{"formula": "monoclinic F2 Hf1 N2 Th1", "sg": "P21", "xc": "hybrid DFT (HSE06)", "calculated band gap [eV]": 3.8}
{"formula": "AgBiS2", "sg": "R-3m", "xc": "hybrid DFT (HSE06)", "calculated least direct gap [eV]": 1.92, "density [g/cm³]": 7.07, "energy above competing phases [meV/atom]": 14, "expt.": "AgBiS2 (matildite, P-3m1): density = 6.9 g/cm³ (measured density)"}
{"formula": "triclinic Ca4 F18 Hg3 Zn4", "sg": "P-1", "xc": "hybrid DFT (HSE06)", "calculated least direct gap [eV]": 3.43}
{"formula": "orthorhombic Ba2 Ga1 Pt1", "sg": "Amm2", "xc": "DFT (r2SCAN)", "formation energy [eV/atom]": -0.7}
{"formula": "triclinic H1 Li1 O4 W1", "sg": "P-1", "xc": "DFT (r2SCAN)", "formation energy [eV/atom]": -2.1}
{"formula": "tetragonal Cl2 Cs1 F2 K1", "sg": "I4mm", "xc": "DFT (r2SCAN)", "electronic permittivity by r2SCAN": 2.50}
{"formula": "orthorhombic Ba2 Bi1 Li3 Te3", "sg": "Pmm2", "xc": "r2SCAN+rVV10", "formation energy [eV/atom]": -1.3}
{"formula": "monoclinic Ba1 Ge1 S3", "sg": "P21/c", "case": "temperature: 300", "xc": "Boltzmann equation in PET-MAD, on a structure that the potential relaxed and DFT didn't", "mean lattice thermal conductivity at 300 K by the Boltzmann equation in a learned potential [W/(m K)]": 0.74, "lattice thermal conductivity in its best direction at 300 K by the Boltzmann equation in a learned potential [W/(m K)]": 1.16, "lattice thermal conductivity in its worst direction at 300 K by the Boltzmann equation in a learned potential [W/(m K)]": 0.49, "ratio of the best direction's lattice thermal conductivity to the worst's at 300 K by the Boltzmann equation in a learned potential": 2.37, "mean lattice thermal conductivity with one isotope of each element at 300 K by the Boltzmann equation in a learned potential [W/(m K)]": 0.75, "mean width of the phonons, as a share of their frequency, at 300 K by the Boltzmann equation in a learned potential [%]": 4.6}
{"formula": "KNbN2", "sg": "Pna21", "xc": "hybrid DFT (HSE06)", "net magnetic moment [μB/atom]": 0.0}
{"formula": "Ge3Se2Br2", "sg": "P21", "xc": "hybrid DFT (HSE06)", "calculated band gap [eV]": 1.5}
{"formula": "PbC4O4", "sg": "P4/mmm", "xc": "DFT (r2SCAN)", "electronic permittivity by r2SCAN": 4.23}
{"formula": "tetragonal La1 Ru1 Si1", "sg": "P4/nmm", "xc": "DFT (r2SCAN)", "formation energy [eV/atom]": -0.8}
{"formula": "omega-Zr", "sg": "P6/mmm", "xc": "DFT (PBEsol)", "rise of pressure for each kelvin at fixed volume and 300 K by PBEsol [MPa/K]": 2.18, "absolute value of the mean linear thermal expansion at 300 K by PBEsol [10⁻⁶/K]": 7.2}
{"formula": "orthorhombic Gd1 H4 Ir2 Sc1", "sg": "Amm2", "xc": "DFT (r2SCAN)", "formation energy [eV/atom]": -0.7}
{"formula": "hexagonal Ba1 Cl1 H1 O1", "sg": "P63mc", "xc": "r2SCAN+rVV10", "calculated band gap [eV]": 5.1}
{"formula": "C15 YbPt2", "xc": "r2SCAN+D4", "net magnetic moment [μB/atom]": 0.0}
{"formula": "triclinic Bi1 P1 S2 Se2", "sg": "P-1", "xc": "r2SCAN+D4", "density [g/cm³]": 4.87, "energy above competing phases [meV/atom]": 3}
{"formula": "Mg2GeO4", "sg": "Pnma", "case": "temperature: 300, bands: hse06, carriers: electrons, doping: 19", "xc": "r2SCAN's bands fitted to HSE06's (with spin-orbit coupling)", "band gap of the bands used, in HSE06 with spin-orbit coupling [eV]": 5.50}
{"formula": "orthorhombic Cs1 Cu1 K2 Si4", "sg": "Ama2", "xc": "DFT (PBEsol)", "volume [Å³/atom]": 29}
{"formula": "rhombohedral Li8 O6 Te1", "sg": "R-3", "xc": "DFT (r2SCAN)", "hole mass in the heaviest direction [mₑ]": 7.82, "holes' distance to the next band at their edge [eV]": 2.33, "electrons' least distance to the next band, among the states near their edge [eV]": 0.54, "holes' least distance to the next band, among the states near their edge [eV]": 2.13}
{"formula": "hexagonal Cd1 Cu1 La1", "sg": "P-62m", "xc": "DFT (PBEsol)", "shear modulus [GPa]": 21, "Young's modulus [GPa]": 57}
{"formula": "tetragonal Ga1 Nb5 Sb2", "sg": "I4/mcm", "xc": "a learned potential, at 300 K with vibrations, on a structure that the potential relaxed and DFT didn't", "volume at 300 K with vibrations by a learned potential [Å³ per atom]": 18.14}
{"formula": "rhombohedral Ca2 Mg1 Pd3", "sg": "R-3m", "xc": "DFT (PBEsol)", "phonon-limited resistivity at 300 K along the best direction [μΩ cm]": 5.67, "ratio of the highest to the lowest resistivity by direction": 1.81, "phonon-limited resistivity at 77 K by Ziman's formula [μΩ cm]": 1.49, "rise of the phonon-limited resistivity with temperature at 300 K [% per K]": 0.35, "Drude lifetime of the electrons at 300 K [fs]": 29.5, "plasma energy in PBEsol [eV]": 4.53}
{"formula": "rhombohedral La1 Na1 S2", "sg": "R-3m", "xc": "DFT (r2SCAN)", "electronic permittivity by r2SCAN": 4.75}